{"compound": "α-cristobalite SiO2(101) slab bearing 4.9 single silanols (≡Si-OH) per square nanometer of surface", "system": "band of the O-H stretch of weakly hydrogen-bonded OH bonded to Si (2 modes per cell) at the reacting site after the step Al-O-H* + HfCl4 → Al-O-HfCl3* + HCl (earlier: AlMe3 monomer binds at O-H and loses Me as CH4, then H2O replaces the grafted group's Me with OH, releasing CH4 (twice)), 1.6 nm² surface cell", "method": "r²SCAN+rVV10", "remark": "such values missed their lab check in r2SCAN+rVV10; the product may have lower forms", "intensity-weighted ⟨ν̃_harm⟩ [1/cm]": 3765, "harmonic band position after H → D exchange [1/cm]": 2742}